Simulation summary

compound; space group; case; functional; remark; result
NaCaCoH6; F-43m; (110) facet, t_film = 4.9 Å; HSEsol; -; CBM depth below vacuum 1.61 eV
IrRuPt8Ni2Si8; Pm; -; PET-OMat-S (machine-learned potential); -; "G_VRH 66.05 GPa; Hill Young's modulus E_H 178.2 GPa; highest Γ-point phonon frequency of the simulation cell 387.1 cm⁻¹; energy relative to the composition-weighted average of RuPt4NiSi4 and IrPt4NiSi4 in their Amm2 forms -2.795 meV per atom; polycrystalline Poisson's ratio ν (Hill average) 0.349; longitudinal sound speed in the polycrystalline material 4.755 km s⁻¹"
MgPd4Sn2; R-3m; Ni incorporated on the Pd sublattice (5-fold site), 1 of 16 replaced; r2SCAN+rVV10; -; ΔE_sub 0.97 eV
Sr3IrN3; P63/m; -; HISS; doubtful: the average over energy may be far from the value at the Fermi level itself, and can even change the other way; near-Fermi-level density of states (DOS, window half-width ≈ 0.4 eV) 0.095 states/eV per atom
CsPbI2Br; Cmc21; -; DFT (r2SCAN); -; bulk modulus B 15 GPa
KZrF5; Immm; neutral interstitial O, supercell size: 28 atoms; hybrid DFT (HSE06); -; "calculated widest gap in the density of states around E_F 6.494 eV; calculated energy gap between occupied and unoccupied states 6.494 eV"
MnGa12; Im-3; (001) facet, t_film = 3.7 Å; DFT-PBEsol; -; "near-Fermi-level density of states (DOS, window half-width ≈ 0.2 eV) 0.523 states/eV per atom; spin polarisation in the vicinity of the Fermi level -18.03 %; highest spin moment of any atom 3.338 μB"
BaSrPdAg; F-43m; neutral Ba vacancy, 32-atom cell, from the pure elements; rev-vdW-DF2; -; E_f 1.94 eV
ZrRu3C; Pm-3m; -; DFT (r2SCAN); -; lattice constant a 4.072 Å
VMo4; C2/m; -; rMS-RPBEl; doubtful: it includes the strain energy of another functional's geometry; heat of formation -0.09 eV atom⁻¹
BaLaNO; Pmc21; -; r2SCAN+D4; doubtful: it relaxed to a cell whose proportions differ from the given one's by over 8%; heat of formation -2.10 eV atom⁻¹
HfSn4Se10; C2/m; As incorporated on the Se sublattice (site 4 of 5), 1 of 20 replaced; SG4; doubtful: it includes the strain energy of another functional's geometry; ΔE_sub 1.62 eV